Simulation summary

| Formula | Symmetry | Method | Result |
|---|---|---|---|
| Rh2LaGeN | Cmcm, no. 63 | r2SCAN meta-GGA | resistivity times mean free path along worst axis 19.2 ×10⁻¹⁶ Ω m² |
| WZrB2 | Amm2, no. 38 | r2SCAN meta-GGA | resistivity times mean free path along worst axis 31.8 ×10⁻¹⁶ Ω m² |
| GaZr4C3 | P6_3/mmc, no. 194 | r2SCAN meta-GGA | resistivity times mean free path along worst axis 178 ×10⁻¹⁶ Ω m² |
| GaNi2La3 | P2_1/c, no. 14 | r2SCAN meta-GGA | resistivity times mean free path along worst axis 40.1 ×10⁻¹⁶ Ω m² |
| CrTa2B6 | P6/mmm, no. 191 | r2SCAN meta-GGA | resistivity times mean free path along worst axis 14.3 ×10⁻¹⁶ Ω m²; spin polarisation of current -42 % |
| GaNi2LaN | Cmcm, no. 63 | r2SCAN meta-GGA | resistivity times mean free path along worst axis 22.5 ×10⁻¹⁶ Ω m² |
| ScAl2Ge | P4/mmm | r2SCAN meta-GGA | resistivity times mean free path along worst axis 12.3 ×10⁻¹⁶ Ω m² |
| NbVIrPt | Pmmm | r2SCAN meta-GGA | resistivity times mean free path along worst axis 11.6 ×10⁻¹⁶ Ω m² |
| PtNdSb | P6_3mc, no. 186 | r2SCAN meta-GGA | resistivity times mean free path along worst axis 81.9 ×10⁻¹⁶ Ω m² |
| Sn3Rh2Ba3 | Cmcm, no. 63 | r2SCAN meta-GGA | resistivity times mean free path along worst axis 50.3 ×10⁻¹⁶ Ω m² |
| SnAg2Y2 | P4/mbm, no. 127 | r2SCAN meta-GGA | resistivity times mean free path along worst axis 38.0 ×10⁻¹⁶ Ω m² |
| ScLa4 | R-3m, no. 166 | r2SCAN meta-GGA | resistivity times mean free path along worst axis 34.3 ×10⁻¹⁶ Ω m² |
| GaLa2Si3 | Pmm2, no. 25 | r2SCAN meta-GGA | resistivity times mean free path along worst axis 22.6 ×10⁻¹⁶ Ω m² |
| Ni2ScB | P6_222, no. 180 | r2SCAN meta-GGA | resistivity times mean free path along worst axis 84.8 ×10⁻¹⁶ Ω m² |
| Al8Sc3Ca | R3m, no. 160 | r2SCAN meta-GGA | resistivity times mean free path along worst axis 18.0 ×10⁻¹⁶ Ω m² |
| Ir2SrGeSi | I4mm, no. 107 | r2SCAN meta-GGA | resistivity times mean free path along worst axis 25.5 ×10⁻¹⁶ Ω m² |
| Nb2OsB2 | P4/mnc | r2SCAN meta-GGA | resistivity times mean free path along worst axis 19.8 ×10⁻¹⁶ Ω m² |
| SrCu5P2 | Immm | r2SCAN meta-GGA | resistivity times mean free path along worst axis 16.9 ×10⁻¹⁶ Ω m² |
| Ba6AsSe2Cl3 | C2/m, no. 12 | r2SCAN+rVV10 | resistivity times mean free path along worst axis 30.5 ×10⁻¹⁶ Ω m² |
| Sr4Mg3In | P4/mmm | r2SCAN meta-GGA | resistivity times mean free path along worst axis 21.3 ×10⁻¹⁶ Ω m² |
| Au3CuLa | Cmcm, no. 63 | r2SCAN meta-GGA | resistivity times mean free path along worst axis 18.4 ×10⁻¹⁶ Ω m² |
| Rh3AuZn4 | Pmmm | r2SCAN meta-GGA | resistivity times mean free path along worst axis 14.8 ×10⁻¹⁶ Ω m² |
| Hf2GeAs | R-3m | r2SCAN meta-GGA | resistivity times mean free path along worst axis 13.8 ×10⁻¹⁶ Ω m² |
| AlAg3Y | P2_1/m, no. 11 | r2SCAN meta-GGA | resistivity times mean free path along worst axis 29.1 ×10⁻¹⁶ Ω m² |
| BaAgAu4In2 | R-3m | r2SCAN meta-GGA | resistivity times mean free path along worst axis 57.3 ×10⁻¹⁶ Ω m² |
| Ga5NiY | P4/mmm, no. 123 | r2SCAN meta-GGA | resistivity times mean free path along worst axis 18.5 ×10⁻¹⁶ Ω m² |
| La2RuZn6 | C2/m | r2SCAN meta-GGA | resistivity times mean free path along worst axis 29.6 ×10⁻¹⁶ Ω m² |
| AgPt2Zr | I4/mmm, no. 139 | r2SCAN meta-GGA | resistivity times mean free path along worst axis 18.4 ×10⁻¹⁶ Ω m² |
| Ga3CuY3Ge2 | P-62m, no. 189 | r2SCAN meta-GGA | resistivity times mean free path along worst axis 22.4 ×10⁻¹⁶ Ω m² |
| Au6BaGe4 | P1, no. 1 | r2SCAN meta-GGA | resistivity times mean free path along worst axis 31.7 ×10⁻¹⁶ Ω m² |
| Sn2PdCa2 | P4/mbm, no. 127 | r2SCAN meta-GGA | resistivity times mean free path along worst axis 50.8 ×10⁻¹⁶ Ω m² |
| Zn15Rh2Ca2 | R-3m, no. 166 | r2SCAN meta-GGA | resistivity times mean free path along worst axis 18.7 ×10⁻¹⁶ Ω m² |